* Co₂NiSi₆ in P3̄m1, No. 164: DFT (r2SCAN) calculated density 5.05 g cm⁻³, ΔE vs. competing phases 1 meV per atom, cohesion energy 5.10 eV per atom, electronic DOS g(E_F) 0.22 per eV per atom
* RbLaTi₂O₆ in Pm3̄m, No. 221: r2SCAN+rVV10 calculated density 5.73 g cm⁻³, ΔE vs. competing phases 12 meV per atom, cohesion energy 6.56 eV per atom